- amorphous-phase InGaZnO4, In atom (neighbours O at 2.12, 2.13, 2.16, 2.21, 2.33 and 2.52 Å; nearest metal Zn at 3.05 Å), defect-free, melt-quenched sample 6: r2SCAN (remark: not checked against measurements; a learned potential made the glass) In 1s binding energy shift in the initial-state approximation, relative to the In mean in the pristine film 0.36 eV